Calculated properties

Task: estimate the LDA result for NbSb2Ta (Imm2, No. 44).
Answer: ΔHf -0.1 eV/atom

Q: What does PBE+D3(BJ) give for MoSe12W3 (P4, No. 75) (at p = 2 GPa) (remark: doubtful: the gap is so narrow that the bands may be inverted)?
A: The average electron effective mass is 0.35 m0.

Task: estimate the GGA-PBEsol result for Si3Sn (P3m1, No. 156) (at p = 1.5 GPa).
Answer: V/N 23 A^3/atom

Task: estimate the LDA result for HfO8Si2Sn (Cm, No. 8) (remark: doubtful: it includes the strain energy of another functional's geometry).
Answer: ΔHf -2.9 eV/atom

Q: What does GGA-PBE give for AlAs2In2Sb (I-4m2, No. 119)?
A: The V/N is 29 A^3/atom.

Q: What does RPBE give for O4SiSn (Cmmm, No. 65) (+2.4% biaxial strain in (010), no Poisson relaxation)?
A: The calculated band-gap energy is 0.6 eV.

Q: What does PET-OMat-S (machine-learned potential) give for Be4SSe3 (P-43m, No. 215) (under biaxial strain of -2% in the (111) plane) (remark: without LO-TO splitting)?
A: The highest-frequency Γ mode without LO–TO splitting is 632 cm^-1.

Task: estimate the GGA-PBEsol result for InO3V (Pnma, No. 62) (same cell size and shape as InCrO3).
Answer: magnetization M 0.4 μB/atom

Task: estimate the GGA-PBEsol result for HfSiO4 (hafnium orthosilicate) (Fmmm, No. 69) (under biaxial strain of +1.2% in the (100) plane).
Answer: longest Hf bond length in the first coordination shell 1.946 Å and strain along the (100) plane normal -1.301 %

Q: What does GGA-PBE give for GeRhV (P2_1/m, No. 11)?
A: The unit-cell parameter a is 5.999 Å, the length of lattice vector b is 3.980 Å, the lattice parameter c is 7.383 Å and the β angle of the conventional unit cell is 90.00 deg.

Task: estimate the GGA-PBE result for AsB2Ga2N3 (Pmm2, No. 25) (same cell size and shape as Al2B2N3As).
Answer: mean distance to the closest neighbouring atom 1.769 Å and avg. 1NN shell distance (Ga site) 1.911 Å

Q: What does SevenNet-0 (machine-learned potential) give for MgSe2Zn (P4/mmm, No. 123)?
A: The Voigt–Reuss–Hill shear modulus is 31.87 GPa, the Young's modulus (Voigt–Reuss–Hill average) is 82.59 GPa, the elastic stiffness c11 is 111.5 GPa, the elastic stiffness c12 is 39.41 GPa, the elastic stiffness c13 is 50.43 GPa and the elastic stiffness c33 is 102.6 GPa.

Task: estimate the PET-OMAD-S (machine-learned potential) result for W2MoGeSi5 (Cm) (+2% biaxial strain in the (001) plane).
Answer: V/N 14 A^3/atom

Q: What does LAK give for AlC (P6_3/mmc, No. 194)?
A: The mean density of states in a window of roughly ±0.2 eV centred on EF is 0.516 states/eV per atom and the mean magnitude of the group velocity on the Fermi surface is 5.227 10⁵ m/s.

Task: estimate the GGA-PBEsol result for Ga2Lu3Mn3Si (P-6, No. 174) (under biaxial strain of -1% in the (0001) plane).
Answer: magnetization M 0.8 μB/atom

Q: What does AM05 give for Re2AlB2 (Cmmm) (on the lattice of Mn2AlB2)?
A: The mean density of states in a window of roughly ±0.2 eV centred on EF is 0.253 states/eV per atom.